DFT results

Q: What does PBE give for YNi<sub>4</sub>In<sub>8</sub> in No. 139?
A: The largest spin moment on one atom is 0.000 μB.

Q: What does r2SCAN give for Ba<sub>2</sub>CrSi<sub>2</sub>O<sub>8</sub> in No. 32?
A: The largest spin moment on one atom is 2.010 μB.

Task: estimate the HSE06 result for iron triantimonide in No. 204.
Answer: largest spin moment on one atom 1.495 μB

Task: estimate the LDA result for pyrophanite (MnTiO3) in R-3 (+3.38% shear strain between [1-100] and [11-20]).
Answer: largest spin moment on one atom 4.570 μB
When unstrained MnTiO3 (I, R-3) is measured, the ordered moment is 4.55 μB (for Mn, neutron diffraction).

Q: What does PBE+U give for Ag<sub>5</sub>CoSi<sub>2</sub>O<sub>8</sub> in No. 5?
A: The largest spin moment on one atom is 2.720 μB.

Task: estimate the r2SCAN result for Ca<sub>2</sub>VNi<sub>3</sub>O<sub>8</sub> in No. 13.
Answer: largest spin moment on one atom 1.590 μB

Q: What does PBE+U give for Rb2Na3FeO4 in Ibam?
A: The largest spin moment on one atom is 4.130 μB.

Q: What does PBE give for LiFePb<sub>4</sub> in No. 140?
A: The largest spin moment on one atom is 2.460 μB.